Simulation summary

We ran DFT-r2SCAN on an In atom (bonded to 5 O at 2.08 to 2.18 Å) in a-InGaZnO (In:Ga:Zn = 1:3:2) (quenched sample no. 1, free of defects) (remark: such values missed their lab check, which had only other elements; a learned potential made the glass) and found that its quadrupole coupling C_Q of ¹¹⁵In is 153 MHz and its field-gradient asymmetry η is 0.74. We ran PBEsol + Boltzmann transport with a constant mean free path on Al1 Lu2 Si2 (Immm) (r2SCAN-optimized geometry with lattice parameters a < b < c) (remark: not checked against measurements) and found that its transverse orbital magnetoresistance Δρ/ρ (averaged over three axes, with field times mean free path at 100 T nm) is 1.3 %, its transverse orbital magnetoresistance Δρ/ρ (averaged over three axes, with field times mean free path at 1000 T nm) is 37 %, its longitudinal orbital magnetoresistance Δρ/ρ (averaged over three axes, with field times mean free path at 100 T nm) is 0.56 % and its longitudinal orbital magnetoresistance Δρ/ρ (averaged over three axes, with field times mean free path at 1000 T nm) is 13 %. When the reaction Si-F + NH3 → Si-NH2 + HF of one molecule with one Si-F bond in fluorosilicate glass (SiOF) with 7% F (modelled as Si36F8O68) (at one 1.58 Å bond picked for a low transition state, with the attacked Si bonded to F at 1.58, O at 1.60, O at 1.61 and O at 1.62 Å, and the leaving F to Si at 1.58 Å, the 1st of 2 such) is calculated with PBE0-D3(BJ) on r2SCAN+rVV10 geometries (remark: the glass is a bond-switching model; the highest of 2 saddles), the theoretical gap of the cell at Γ (at the transition state) is 7.96 eV. When an O atom (bonded to 4 In; 3.98 Å from the defect) at an O vacancy holding one H (charge -1; as H on metal; the missing O was bonded to 3 In and 1 Ga; nearest metals Ga at 1.3 Å, In at 1.7 Å, In at 2.6 Å, In at 2.6 Å and In at 3.7 Å) in indium gallium oxide (amorphous, 3 In per 1 Ga) is calculated with DFT-r2SCAN (remark: such values missed their lab check; a learned potential made the glass; metals trap two of the electrons, and in HSE06 such forms are almost never as stable as charge +1), the quadrupole coupling C_Q of ¹⁷O is 1.63 MHz and the field-gradient asymmetry η is 0.89. We ran r2SCAN-D4//ωB97X-D3(BJ) on the gas-phase dissociation P(iPr)Cl2 → PCl2 + iPr (remark: not checked against measurements) and found that its bond dissociation energy at 0 K is 2.47 eV. We ran harmonic transition-state theory on r2SCAN+rVV10//rev-vdW-DF2 on the surface reaction CH₃F_ads → CH₃_ads + F_ads on single-crystal Rh(211) (remark: the same calculation in rev-vdW-DF2 missed its lab check on barriers; the slab's lower magnetic state isn't used) and found that its log10 of the forward rate constant in s⁻¹ (200 °C) is 2.3, its log10 of the forward rate constant in s⁻¹ (300 °C) is 3.8, its log10 of the forward rate constant in s⁻¹ (400 °C) is 5.0, its log10 of the backward rate constant in s⁻¹ (300 °C, per site at unit coverages) is -7.5 and its log10 of the reaction probability per collision from the gas (300 °C) is -6.5. When the reaction O-H* + Hf(MeCp)2Me(OMe) → O-Hf(MeCp)2Me* + MeOH (Hf(MeCp)2Me(OMe) = methoxo(methyl)bis(methylcyclopentadienyl)hafnium) on amorphous WO3 with 4.1 OH per nm² (a model of tungsten's native oxide) (1.46 nm² cell) is calculated with optB88-vdW//r2SCAN+rVV10 (remark: not checked against measurements; one patch of a glass that a learned potential made), the reaction energy (from the separated reactants to the adsorbed products) is -1.56 eV, the reaction energy (from the separated reactants to the separated products) is -0.94 eV and the desorption energy of the gaseous product is 0.61 eV. When a neutral C atom interacting with a neutral N atom in vacuum (lowest state found, impact parameter b = 0, vs. E_cm) is calculated with scalar-relativistic ωB97M-V (remark: not checked against measurements), the distance of closest approach (at 1 eV) is 0.879 Å, the distance of closest approach (at 3 eV) is 0.857 Å, the distance of closest approach (at 10 eV) is 0.799 Å, the distance of closest approach (at 30 eV) is 0.701 Å, the distance of closest approach (at 100 eV) is 0.542 Å and the distance of closest approach (at 300 eV) is 0.3578 Å. We ran PBE0-D3(BJ)//ωB97X-D3(BJ) on gaseous WH2F⁻ (quintet, anion of: fluorodihydridotungsten) (remark: the singlet is spin-contaminated, so the true gap may differ much) and found that its electronic energy of the singlet relative to the quintet is 0.72 eV. We ran PBEsol ΔSCF on HSE06 geometries on an O atom (bonded to 2 Si at 1.65 to 1.68 Å with an angle of 121°; 4.9 Å from the defect's centre; 0.7 Å into the amorphous SiO2 from the interface) at an O vacancy (charge 0; 0.6 Å into the amorphous SiO2 from the interface) in a stack of SiO₂ film on (112̄0)-oriented 4H-SiC (remark: atoms' shifts narrowly missed their lab check; one small model of the interface) and found that its core-level O 1s binding-energy shift (relative to the same atom without the defect) is 0.00 eV, its initial-state part of the O 1s shift (relative to the same atom without the defect) is -0.02 eV and its final-state (screening) part of the O 1s shift (relative to the same atom without the defect) is 0.02 eV. When the reaction Al-O + H2O → Al-OH + H-O of one molecule with one Al-O bond in glassy Zr₂Al₂O₇ (at one 1.81 Å bond picked for a low transition state, with the attacked Al bonded to 5 O, and the leaving O to 1 Al and 2 Zr at angles of 101° and 125° to the bond, with the molecule beside it, before it reacts) is calculated with r2SCAN+rVV10 (remark: a learned potential made the glass; other bonds change too), the Bader charge of the attacked Al is 2.52 e, the Bader charge of the leaving O is -1.40 e, the Bader charge of the molecule's O is -1.44 e and the Bader charge of the transferred H is 0.69 e. We ran PBE0-D3(BJ) on the gas-phase reaction SnEt4 → SnEt3 + Et and found that its bond dissociation enthalpy at 298 K is 259.3 kJ/mol and its reaction entropy at 298 K and 1 bar is 196 J/(mol K). When the reaction hfac* → CHC(CF3)O* + CF3CO* on Ru(0001) (hfac: hexafluoroacetylacetonate) is calculated with harmonic transition-state theory on r2SCAN+rVV10//rev-vdW-DF2 (remark: the same calculation in rev-vdW-DF2 missed its lab check on barriers), the log10 of the forward rate constant in s⁻¹ (200 °C) is 5.5, the log10 of the forward rate constant in s⁻¹ (300 °C) is 7.0, the log10 of the forward rate constant in s⁻¹ (400 °C) is 8.0 and the log10 of the backward rate constant in s⁻¹ (300 °C, per site at unit coverages) is 6.1. When the clean TaC(100) surface with an adsorbed Mo_4 cluster (unreacted on the surface) is calculated with RPBE (remark: the same calculation in r2SCAN+rVV10 missed its lab check), the energy of the heaped or upright form less the flat-lying form is 2.56 eV. When a single C-for-Si substitution in the terminating Co/Si plane of CoSi(100) is calculated with rev-vdW-DF2 (remark: this method missed its lab check on pure metals; the clean slab may be magnetic), the substitution energy (C taken from gaseous CH4 minus 2 H2, Si returned to solid Si) is 3.52 eV. We ran r2SCAN+rVV10//rev-vdW-DF2 on PH₃* on NiSi(010) (Ni/Si termination, cell with b < a < c) (remark: the same calculation in rev-vdW-DF2 missed its lab check) and found that its adsorption energy (negative if bound) is -1.16 eV.